Calculated properties

Calculations on ScAg2 (space group I4/mmm, no. 139) with r2SCAN yield an enthalpy of formation of -0.3 eV/atom.
With r²SCAN+rVV10, we obtain for ordered CsAuBr0.5Cl2.5 (space group I4mm, no. 107) an enthalpy of formation of -1.3 eV/atom.
With r²SCAN+rVV10, we obtain for Tl2S (space group P-3m1, no. 164) an enthalpy of formation of -0.4 eV/atom. In the lab, Tl2S (anti-CdI2 type) shows a formation enthalpy of -97 kJ/mol.
With r2SCAN, we obtain for KTa2Se4 (space group Imm2, no. 44) an enthalpy of formation of -1.1 eV/atom.
With r2SCAN, we obtain for CaN4 (space group P4/mbm) an enthalpy of formation of -0.3 eV/atom.
Calculations on MgRh2Ga (space group Fm-3m, no. 225) with r2SCAN yield an enthalpy of formation of -0.7 eV/atom.
With r2SCAN, we obtain for LaThIrC2 (space group I4mm) an enthalpy of formation of -0.4 eV/atom.
Calculations on Na2Si2O5 (space group Cc, no. 9) with r²SCAN+rVV10 yield an enthalpy of formation of -2.7 eV/atom. In the lab, Na2Si2O5 (SOL-A) shows a formation enthalpy of -590.36 kcal/mol, or -2.8445 eV/atom (298 K).